First-principles data

molybdenum tetrabromide (MoBr₄) (space group C2/m), neutral vacancy on the Br sublattice (site 1 of 3), supercell size: 30 atoms, chemical potential limit: Mo-rich
functional: MACE-MPA-0 (machine-learned potential)
remark: doubtful: it includes the strain energy of another functional's geometry
ΔE_f: 1.5 eV

TiMo3Te8 (space group Cm)
functional: rVV10
N(E) within ~0.4 eV of E_F: 0.487 states/eV per atom

InAl2AsSb2 (space group P1)
functional: HSE06
calculated widest gap in the density of states around E_F: 0.950 eV
calculated HOMO-LUMO gap: 0.950 eV

ordered Cs₂Cd₀.₅Hg₀.₅Te₂ (space group I222)
functional: PBEsol
conduction-band effective mass: 0.27 m₀

RuRhPt₂Al₄ (space group P4mm), Au at the Ru position, 1-in-4 replacement
functional: r2SCAN
a: 3.094 Å
cell length c: 11.64 Å
mean distance between the dopant and its 8 nearest neighbours: 2.687 Å
volumetric strain based on volume per atom: 1.204 %

ordered Sn₀.₅Ge₀.₅S₀.₅Se₁.₅ (space group P3m1)
functional: r²SCAN+D3(BJ)
a: 3.671 Å
cell length c: 24.40 Å

Ag₂Cu₅ (space group R3̄m), (0001) surface plane, film 14.8 angstroms in thickness
functional: r2SCAN
remark: doubtful
work function φ: 4.5 eV

ZrIrCoZn (space group F4̄3m)
functional: HSE06
calculated band-gap energy: 0.0 eV

LiNbO3-type zinc metagermanate, Hf at the Zn position, 1-in-8 replacement
functional: vdW-DF-C09
remark: doubtful: the result may owe much to the strain of another method's geometry
calculated widest gap in the density of states around E_F: 1.864 eV
calculated HOMO-LUMO gap: 1.864 eV

Nb₃Pd (space group Cmmm), (0 1 0) surface plane, film 8.7 angstroms in thickness
functional: TASK
N(E) within ~0.2 eV of E_F: 0.910 states/eV per atom

Co₃PtPd₂, (100)-oriented film, thickness: approx. 11 Å, indexing: ordered cell, substitution: Ir for outermost Pd
functional: optB88-vdW
N(E) within ~0.2 eV of E_F: 1.285 states/eV per atom
DOS spin polarization near E_F: -50.95 %
largest atomic spin magnetic moment: 1.935 μ_B

Sr₂Pd (space group I4/mcm), (1 0 1) surface plane, film 7.6 angstroms in thickness
functional: HSE12s
remark: doubtful: the cell's symmetry or starting geometry may have kept it from a lower structure
work function φ: 2.7 eV